Q: What does PBEsol give for ScNbCo₄ (space group F4̄3m)?
A: The E_form is -0.3 eV atom⁻¹.

Q: What does RPA@PBEsol give for CoPtAg2Al4 (space group P4mm) (remark: doubtful: it includes the strain energy of another functional's geometry)?
A: The E_form is -0.4 eV atom⁻¹.

Q: What does PET-OMat-S (machine-learned potential) give for BAl3N2As2 (space group Cmm2)?
A: The E_form is -0.4 eV atom⁻¹.

Q: What does r2SCAN+rVV10 give for C₈H₇IO₂Ru (space group P1̄)?
A: The E_form is -0.3 eV atom⁻¹.

Task: estimate the LDA result for BaAuSn (space group P6₃/mmc).
Answer: E_form -0.7 eV atom⁻¹

Task: estimate the PBEsol result for Au3Sb2 (space group Ibam).
Answer: E_form 0.0 eV atom⁻¹

Q: What does HSE06 give for PbSr₂RhO₅ (space group Immm) (remark: doubtful: it includes the strain energy of another functional's geometry)?
A: The E_form is -1.7 eV atom⁻¹.

Task: estimate the PBEsol result for Sr₂Y₄Au₄ZnAgIn₆ (space group Imm2).
Answer: E_form -0.7 eV atom⁻¹

Task: estimate the PBEsol result for Hf4CO (space group Pmm2).
Answer: E_form -1.2 eV atom⁻¹

Q: What does PBEsol give for MnNiS₂ (space group R3̄m)?
A: The E_form is -0.4 eV atom⁻¹.

Q: What does r2SCAN give for Ba₄SiBr₄ (space group C2/m) (remark: doubtful: it includes the strain energy of another functional's geometry)?
A: The E_form is -1.9 eV atom⁻¹.

Q: What does TM give for Ac₂OH₄ (space group R3̄m)?
A: The E_form is -1.3 eV atom⁻¹.

Task: estimate the PBEsol result for KSnSb (space group P6₃mc).
Answer: E_form -0.3 eV atom⁻¹

Task: estimate the rev-vdW-DF2 result for ordered P₂Se₂.₇₅S₀.₂₅ (space group P1).
Answer: E_form -0.1 eV atom⁻¹

Q: What does PBEsol give for monoclinic NaHO?
A: The E_form is -1.4 eV atom⁻¹.
When NaHO (Cmcm) is measured, the formation enthalpy is -425.61 kJ/mol, or -1.4704 eV/atom (298.15 K).

Task: estimate the optB88-vdW result for UCd (space group P4/mmm) (remark: doubtful: it includes the strain energy of another functional's geometry).
Answer: E_form 0.3 eV atom⁻¹

Q: What does vdW-DF-cx give for SrMg₆Al₂ (space group P4/mmm)?
A: The E_form is -0.1 eV atom⁻¹.

Q: What does r2SCAN give for Ba₂MgAg₃Sn₄ (space group P4̄m2)?
A: The E_form is -0.5 eV atom⁻¹.

Q: What does SevenNet-l3i5 (machine-learned potential) give for SrScAg₂Ga₂ (space group P3̄m1)?
A: The E_form is -0.4 eV atom⁻¹.

Q: What does r2SCAN give for Ag₈Pb (space group I4/mmm)?
A: The E_form is 0.0 eV atom⁻¹.

Q: What does PBEsol give for Sr₂ScNbO₆ (space group Fm3̄m)?
A: The E_form is -3.2 eV atom⁻¹.

Task: estimate the SCAN+rVV10 result for SnMo₂Se₂Te₄ (space group P3m1) (remark: doubtful: it includes the strain energy of another functional's geometry).
Answer: E_form -0.1 eV atom⁻¹

Task: estimate the MACE-MPA-0 (machine-learned potential) result for MgLa3Fe (space group Pm-3m).
Answer: E_form 0.0 eV atom⁻¹

Q: What does PBEsol give for Y₂TaNbO₈ (space group P2)?
A: The E_form is -3.3 eV atom⁻¹.